Calculated properties

| Compound | Space group | Functional | Result |
|---|---|---|---|
| Sr2HgSbAs | Cmc2_1 | r2SCAN+rVV10 shifted to the HSE06 gap | refractive index at 589 nm for light polarized along a 4.28; RI at 589 nm (along b) 3.58; c-axis refractive index at 589 nm 3.92 |
| Cs3DyY2S6 | C2/m | r2SCAN+rVV10 shifted to the HSE06 gap | index of refraction at 589 nm for light polarized perpendicular to the ab-plane 2.22; refractive index at 589 nm for light polarized along a 2.29; RI at 589 nm (along b) 2.29 |
| La3YTe6 | P2_1/c | r2SCAN+rVV10 shifted to the HSE06 gap | 589 nm refractive index along an indicatrix axis inclined at 19° to a 3.45; refractive index (589 nm, 14° from c) 3.49; RI at 589 nm (along b) 3.66 |
| HgInGaTe4 | I-4 | r2SCAN+rVV10 shifted to the HSE06 gap | ordinary-ray index of refraction at a wavelength of 589 nm 3.84; c-axis refractive index at 589 nm 3.78 |